Simulation summary

one Sb adatom at the A step of Ru(0001), the step with a square microfacet by r2SCAN+rVV10 (remark: this method missed its lab check on barriers; the program warned about an electronic state; the slab's magnetism may be an artefact) => Ea for step descent by exchange (initial state at the upper step edge) 0.841 eV, EES (exchange), descent saddle relative to terrace saddle 0.764 eV